Calculations on SnTi4N3 in P63/mmc with DFT (r2SCAN) yield a bulk modulus B_0 of 207 GPa. With DFT (r2SCAN), we obtain for DyNiZn in P-62m a bulk modulus B_0 of 97 GPa.